Simulation summary

Formula  Space group  Case  Functional  Remark  ΔEf [eV/atom]
cubic GaCo3  Fm-3m, No. 225  -  WC  -  -0.1
Zr2NbPtS8  Imm2  -  r²SCAN+D3(BJ)-ATM  -  -1.2
monoclinic MoHf5C6  C2/m, No. 12  -  r2SCAN  -  -1.0
MnPdCo3Ni3  Amm2  -  r2SCAN  doubtful: it includes the strain energy of another functional's geometry  0.0
trigonal TeAsBr  P3m1, No. 156  -  PET-MAD-S 1.6+D3(BJ) (machine-learned potential)  -  -0.3
orthorhombic AuV5C2  Immm, No. 71  -  HSE06  -  -0.5
tetragonal ZnPt6Fe  P4/mmm, No. 123  -  MS-PBEl  doubtful: it includes the strain energy of another functional's geometry  -0.3
tetragonal Zr3TiO8  P-4m2, No. 115  -  LDA  doubtful: it includes the strain energy of another functional's geometry  -3.7
monoclinic CuZn2Gd2  C2/m, No. 12  -  r2SCAN  doubtful: it relaxed to a cell whose proportions differ from the given one's by over 8%  -0.3
triclinic GaIn2Zn2Ge  P-1, No. 2  P-1 ordered phase, 33% dissimilar pairs  SOGGA  doubtful: it includes the strain energy of another functional's geometry  0.1
monoclinic mercury(II) molybdate (HgMoO4)  C2/c, No. 15  -  HSE06  doubtful: it includes the strain energy of another functional's geometry  -1.4
orthorhombic PtSeO4  Cmcm, No. 63  -  optPBE-vdW  -  -0.7